Calculated properties

According to r2SCAN, In2 S3 [Cc, #9] has a S rms vibrational amplitude per axis at 0 K of 5.7 pm, a S rms vibrational amplitude per axis at 300 K of 13.0 pm, an In rms vibrational amplitude per axis at 0 K of 4.4 pm and an In rms vibrational amplitude per axis at 300 K of 12.5 pm.

According to r2SCAN, 1:2 ordered perovskite Ba3MgNb2O9 has an O rms vibrational amplitude per axis at 0 K of 5.8 pm, an O rms vibrational amplitude per axis at 300 K of 8.2 pm, a Mg rms vibrational amplitude per axis at 0 K of 5.0 pm, a Mg rms vibrational amplitude per axis at 300 K of 7.1 pm, a Nb rms vibrational amplitude per axis at 0 K of 3.1 pm and a Nb rms vibrational amplitude per axis at 300 K of 5.6 pm.

According to r2SCAN, MgGaAlTe3Se [P1] has a Mg rms vibrational amplitude per axis at 0 K of 6.2 pm, a Mg rms vibrational amplitude per axis at 300 K of 13.0 pm, an Al rms vibrational amplitude per axis at 0 K of 5.5 pm, an Al rms vibrational amplitude per axis at 300 K of 11.6 pm, a Ga rms vibrational amplitude per axis at 0 K of 4.6 pm and a Ga rms vibrational amplitude per axis at 300 K of 11.3 pm.

At the r2SCAN level, huntite-type YAl3(BO3)4 shows an Y rms vibrational amplitude per axis at 0 K of 3.7 pm and an Y rms vibrational amplitude per axis at 300 K of 7.1 pm.

At the r2SCAN level, rhombohedral BaTiO3 shows an O rms vibrational amplitude per axis at 0 K of 5.6 pm, an O rms vibrational amplitude per axis at 300 K of 7.8 pm, a Ti rms vibrational amplitude per axis at 0 K of 3.8 pm, a Ti rms vibrational amplitude per axis at 300 K of 6.2 pm, a Ba rms vibrational amplitude per axis at 0 K of 3.4 pm and a Ba rms vibrational amplitude per axis at 300 K of 7.0 pm.

At the r2SCAN level, Cd1 S1 Se4 Zn4 [Imm2, #44] shows a Cd rms vibrational amplitude per axis at 0 K of 4.6 pm and a Cd rms vibrational amplitude per axis at 300 K of 12.7 pm.

At the r2SCAN level, Cu2ZnSiSeS3 [Cm] shows a Zn rms vibrational amplitude per axis at 0 K of 4.9 pm, a Zn rms vibrational amplitude per axis at 300 K of 10.7 pm, a Se rms vibrational amplitude per axis at 0 K of 4.1 pm and a Se rms vibrational amplitude per axis at 300 K of 8.9 pm.

At the r2SCAN level, icosahedral boron arsenide (B6As) shows a B rms vibrational amplitude per axis at 0 K of 5.0 pm, a B rms vibrational amplitude per axis at 300 K of 5.8 pm, an As rms vibrational amplitude per axis at 0 K of 3.2 pm and an As rms vibrational amplitude per axis at 300 K of 4.9 pm.

At the r2SCAN level, orthorhombic BeSiN2 [Pna2_1, #33] shows a Be rms vibrational amplitude per axis at 0 K of 5.8 pm, a Be rms vibrational amplitude per axis at 300 K of 6.5 pm, a N rms vibrational amplitude per axis at 0 K of 4.6 pm, a N rms vibrational amplitude per axis at 300 K of 5.3 pm, a Si rms vibrational amplitude per axis at 0 K of 3.7 pm and a Si rms vibrational amplitude per axis at 300 K of 4.7 pm.

At the r2SCAN level, Sr3SiO [Pnma] shows an O rms vibrational amplitude per axis at 0 K of 6.1 pm, an O rms vibrational amplitude per axis at 300 K of 9.1 pm, a Si rms vibrational amplitude per axis at 0 K of 6.0 pm, a Si rms vibrational amplitude per axis at 300 K of 10.9 pm, a Sr rms vibrational amplitude per axis at 0 K of 4.6 pm and a Sr rms vibrational amplitude per axis at 300 K of 11.1 pm.

At the r2SCAN level, Au2 Br1 I3 Rb6 [C2/m, #12] shows an Au rms vibrational amplitude per axis at 0 K of 5.1 pm and an Au rms vibrational amplitude per axis at 300 K of 20.1 pm.

At the r2SCAN level, Mg1 Te2 Zn1 [I-42d, #122] shows a Mg rms vibrational amplitude per axis at 0 K of 6.2 pm, a Mg rms vibrational amplitude per axis at 300 K of 13.1 pm, a Zn rms vibrational amplitude per axis at 0 K of 5.1 pm, a Zn rms vibrational amplitude per axis at 300 K of 12.9 pm, a Te rms vibrational amplitude per axis at 0 K of 4.1 pm and a Te rms vibrational amplitude per axis at 300 K of 11.4 pm.

At the r2SCAN level, Ag2 Cd1 S4 Si1 [Pmn2_1, #31] shows a Si rms vibrational amplitude per axis at 0 K of 4.9 pm, a Si rms vibrational amplitude per axis at 300 K of 10.1 pm, a S rms vibrational amplitude per axis at 0 K of 5.4 pm, a S rms vibrational amplitude per axis at 300 K of 12.3 pm, an Ag rms vibrational amplitude per axis at 0 K of 5.6 pm and an Ag rms vibrational amplitude per axis at 300 K of 18.0 pm.

At the r2SCAN level, rock-salt MgSe [Fm-3m] shows a Mg rms vibrational amplitude per axis at 0 K of 6.2 pm, a Mg rms vibrational amplitude per axis at 300 K of 10.8 pm, a Se rms vibrational amplitude per axis at 0 K of 4.3 pm and a Se rms vibrational amplitude per axis at 300 K of 9.1 pm.

At the r2SCAN level, Al1 P1 S1 Zn1 [R3m, #160] shows an Al rms vibrational amplitude per axis at 0 K of 5.1 pm, an Al rms vibrational amplitude per axis at 300 K of 8.7 pm, a P rms vibrational amplitude per axis at 0 K of 4.8 pm, a P rms vibrational amplitude per axis at 300 K of 8.4 pm, a S rms vibrational amplitude per axis at 0 K of 4.9 pm and a S rms vibrational amplitude per axis at 300 K of 8.8 pm.

At the r2SCAN level, BaZnO2 [P3121] shows an O rms vibrational amplitude per axis at 0 K of 6.4 pm, an O rms vibrational amplitude per axis at 300 K of 10.9 pm, a Zn rms vibrational amplitude per axis at 0 K of 4.2 pm, a Zn rms vibrational amplitude per axis at 300 K of 8.7 pm, a Ba rms vibrational amplitude per axis at 0 K of 3.9 pm and a Ba rms vibrational amplitude per axis at 300 K of 9.7 pm.

At the r2SCAN level, Ba1 Cu1 Sc1 Te3 [Cmcm, #63] shows a Sc rms vibrational amplitude per axis at 0 K of 5.1 pm, a Sc rms vibrational amplitude per axis at 300 K of 10.9 pm, a Cu rms vibrational amplitude per axis at 0 K of 5.4 pm, a Cu rms vibrational amplitude per axis at 300 K of 13.5 pm, a Te rms vibrational amplitude per axis at 0 K of 3.9 pm and a Te rms vibrational amplitude per axis at 300 K of 10.1 pm.

According to r2SCAN, Ba2 O3 Zn1 [C2/c, #15] has an O rms vibrational amplitude per axis at 0 K of 6.5 pm, an O rms vibrational amplitude per axis at 300 K of 10.6 pm, a Zn rms vibrational amplitude per axis at 0 K of 4.1 pm, a Zn rms vibrational amplitude per axis at 300 K of 8.2 pm, a Ba rms vibrational amplitude per axis at 0 K of 3.8 pm and a Ba rms vibrational amplitude per axis at 300 K of 9.2 pm.

According to r2SCAN, Ge4 S3 Se1 [P-1, #2] has a S rms vibrational amplitude per axis at 0 K of 5.5 pm, a S rms vibrational amplitude per axis at 300 K of 11.5 pm, a Ge rms vibrational amplitude per axis at 0 K of 4.8 pm, a Ge rms vibrational amplitude per axis at 300 K of 12.0 pm, a Se rms vibrational amplitude per axis at 0 K of 4.5 pm and a Se rms vibrational amplitude per axis at 300 K of 11.1 pm.

At the r2SCAN level, O5 Si2 Sr1 [Cmce, #64] shows an O rms vibrational amplitude per axis at 0 K of 5.0 pm, an O rms vibrational amplitude per axis at 300 K of 6.8 pm, a Si rms vibrational amplitude per axis at 0 K of 3.9 pm, a Si rms vibrational amplitude per axis at 300 K of 5.7 pm, a Sr rms vibrational amplitude per axis at 0 K of 4.0 pm and a Sr rms vibrational amplitude per axis at 300 K of 8.0 pm.

At the r2SCAN level, Ge1 Si3 [P-4m2, #115] shows a Si rms vibrational amplitude per axis at 0 K of 4.8 pm, a Si rms vibrational amplitude per axis at 300 K of 7.8 pm, a Ge rms vibrational amplitude per axis at 0 K of 4.0 pm and a Ge rms vibrational amplitude per axis at 300 K of 7.7 pm.

According to r2SCAN, Cd1 Cs1 Er1 Te3 [Cmcm, #63] has an Er rms vibrational amplitude per axis at 0 K of 3.9 pm and an Er rms vibrational amplitude per axis at 300 K of 11.8 pm.

At the r2SCAN level, Hf1 O4 Zr1 [Cmmm, #65] shows an O rms vibrational amplitude per axis at 0 K of 5.5 pm, an O rms vibrational amplitude per axis at 300 K of 7.6 pm, a Zr rms vibrational amplitude per axis at 0 K of 3.3 pm, a Zr rms vibrational amplitude per axis at 300 K of 6.4 pm, a Hf rms vibrational amplitude per axis at 0 K of 2.8 pm and a Hf rms vibrational amplitude per axis at 300 K of 6.1 pm.

According to r2SCAN, C2 Na2 Pd1 [P-3m1, #164] has a C rms vibrational amplitude per axis at 0 K of 6.6 pm, a C rms vibrational amplitude per axis at 300 K of 12.6 pm, a Na rms vibrational amplitude per axis at 0 K of 7.5 pm, a Na rms vibrational amplitude per axis at 300 K of 16.2 pm, a Pd rms vibrational amplitude per axis at 0 K of 4.5 pm and a Pd rms vibrational amplitude per axis at 300 K of 13.1 pm.

At the r2SCAN level, Mg1 Te3 Zn2 [Cc, #9] shows a Mg rms vibrational amplitude per axis at 0 K of 6.2 pm, a Mg rms vibrational amplitude per axis at 300 K of 13.0 pm, a Zn rms vibrational amplitude per axis at 0 K of 5.1 pm, a Zn rms vibrational amplitude per axis at 300 K of 12.9 pm, a Te rms vibrational amplitude per axis at 0 K of 4.1 pm and a Te rms vibrational amplitude per axis at 300 K of 11.2 pm.

At the r2SCAN level, K2Ca(CO3)2 [R-3m] shows a C rms vibrational amplitude per axis at 0 K of 5.4 pm, a C rms vibrational amplitude per axis at 300 K of 9.6 pm, an O rms vibrational amplitude per axis at 0 K of 6.9 pm, an O rms vibrational amplitude per axis at 300 K of 12.7 pm, a K rms vibrational amplitude per axis at 0 K of 6.1 pm and a K rms vibrational amplitude per axis at 300 K of 12.8 pm.

At the r2SCAN level, O8 Sr6 Ti1 [Fm-3m, #225] shows an O rms vibrational amplitude per axis at 0 K of 5.8 pm, an O rms vibrational amplitude per axis at 300 K of 8.2 pm, a Ti rms vibrational amplitude per axis at 0 K of 4.0 pm, a Ti rms vibrational amplitude per axis at 300 K of 6.8 pm, a Sr rms vibrational amplitude per axis at 0 K of 4.0 pm and a Sr rms vibrational amplitude per axis at 300 K of 8.2 pm.

At the r2SCAN level, Cd1 Mg1 Se2 [R3m, #160] shows a Mg rms vibrational amplitude per axis at 0 K of 6.1 pm, a Mg rms vibrational amplitude per axis at 300 K of 13.4 pm, a Se rms vibrational amplitude per axis at 0 K of 4.7 pm, a Se rms vibrational amplitude per axis at 300 K of 12.9 pm, a Cd rms vibrational amplitude per axis at 0 K of 4.8 pm and a Cd rms vibrational amplitude per axis at 300 K of 14.9 pm.

At the r2SCAN level, Sr2MgWO6 [I4/m] shows an O rms vibrational amplitude per axis at 0 K of 5.9 pm, an O rms vibrational amplitude per axis at 300 K of 9.1 pm, a Mg rms vibrational amplitude per axis at 0 K of 4.7 pm, a Mg rms vibrational amplitude per axis at 300 K of 6.5 pm, a Sr rms vibrational amplitude per axis at 0 K of 4.1 pm and a Sr rms vibrational amplitude per axis at 300 K of 8.4 pm.